DFT results

We ran DD-RSH-CAM on C₁₄H₄Br₁₀ in P1̄ (at 3 GPa) and found that its calculated Eg is 4.45 eV. When W₂TiVO₈ in Cmmm is calculated with r²SCAN (remark: not the ground state), the heat of formation is -2.57 eV per atom. We ran GGA-PBEsol on Rh₅Sn₃ in Cmmm (-3.6% biaxial strain in the (001) plane) and found that its cell volume per atom is 15.2 Å³ per atom. When Cu₂HgSiO₄ in Pmn2₁ (-2.25% uniaxial strain along [010]) is calculated with MACE-MPA-0 (machine-learned potential), the cell volume per atom is 12.5 Å³ per atom.